DFT results

When a (11-20) slab of MnFe₄Co (space group P3m1) (4.9-Å-thick slab) is calculated with GGA-PBEsol (remark: doubtful: the cells may differ in a second way, such as a distortion that only some of them made, so their differences needn't come from the stated change), the work function is 4.2 eV.
We ran LDA on a (0 0 1) slab of MgZn₂ (space group C2/c) (9.6-Å-thick slab) and found that its work function is 3.9 eV.
When a (1 1 0) slab of Cs₂NaTiF₆ (space group Fm-3m) (12.3-Å-thick slab) is calculated with GGA-PBEsol, the work function is 2.1 eV.
We ran GGA-PBEsol on the (010) surface of Al5NP3As (space group Imm2) (5.7 Å film) and found that its work function is 5.1 eV.
We ran r²SCAN on a (11-20) slab of SrZn₂In (space group R3m) (4.4-Å-thick slab) and found that its work function is 3.7 eV.
We ran HSE on a (110) surface slab of ordered W₀.₄Mo₀.₆ (ca. 9 Å thick, outermost molybdenum exchanged for cobalt) (remark: doubtful: the result may owe much to the strain of another method's geometry) and found that its work function is 4.3 eV.
We ran optB88-vdW on an ultrathin sheet of HfNb₂Se₆ and found that its work function is 5.3 eV.
When a (1 1 0) slab of Zr₃Se₄ (space group C2/m) (10.4-Å-thick slab) is calculated with r²SCAN, the work function is 4.2 eV.
We ran HSEsol on a (10-10) slab of Sc₃NiGa₃Ge₂ (space group P-62m) (11.4-Å-thick slab) and found that its work function is 3.6 eV.
When a (0 0 1) slab of Y₂Hf₂N₃ (space group C2/m) (10.9-Å-thick slab) is calculated with r²SCAN+SOC, the work function is 3.7 eV.
We ran r²SCAN+D3(BJ) on a (0 0 1) slab of Li₂Ta₃N₅ (space group C2/m) (9.6-Å-thick slab) and found that its work function is 3.0 eV.
When a (1 0 0) slab of Co₃Ag₂Al (space group C2/m) (4.1-Å-thick slab) is calculated with GGA-PBEsol, the work function is 4.3 eV.
When an ultrathin sheet of ordered Hf₀.₅Ti₀.₅TaSe₄ is calculated with HISS (remark: doubtful: the cell's symmetry or starting geometry may have kept it from a lower structure), the work function is 5.2 eV.
When the (010) surface of CaRh2B2 (space group Fddd) (6.9 Å film) is calculated with HSE, the work function is 4.1 eV.
When a (10-10) slab of NbCu₂ (space group P6₃/mmc) (4.2-Å-thick slab) is calculated with HSE, the work function is 3.8 eV.
When a (1 0 0) slab of BaPd₂P₄ (space group I4/mmm) (6.8-Å-thick slab) is calculated with r²SCAN+rVV10 (remark: doubtful), the work function is 4.0 eV.
When a (1 0 0) slab of LaCu₂P₂ (space group I4/mmm) (7.7-Å-thick slab) is calculated with HSE, the work function is 4.2 eV.
When a (1 0 1) slab of La₄PdNi (space group P4/mcc) (4.7-Å-thick slab) is calculated with r²SCAN, the work function is 2.7 eV.
When a (11-20) slab of V₂RhC (space group P6₃/mmc) (7.1-Å-thick slab) is calculated with HSE, the work function is 3.8 eV.
When a (1 0 1) slab of U₂N₂Te (space group I4/mmm) (3.7-Å-thick slab) is calculated with GGA-PBEsol, the work function is 2.5 eV.
We ran HSE on a (1 0 1) slab of CoCuSn₄ (space group P4/mmm) (7.2-Å-thick slab) (remark: doubtful: the cells may be in different spin or electronic states, so their differences needn't come from the stated change) and found that its work function is 4.5 eV.
When a (1 1 0) slab of Mg₃ZnAl (space group C2/m) (8.4-Å-thick slab) is calculated with GGA-PBEsol, the work function is 3.6 eV.
When a (1 0 1) slab of silver(II) fluoride (space group I4/mcm) (3.7-Å-thick slab) is calculated with r²SCAN, the work function is 7.0 eV.
We ran optB88-vdW on a (001) surface slab of Rh₂B (ca. 8 Å thick, outermost rhodium exchanged for ruthenium) and found that its work function is 5.4 eV.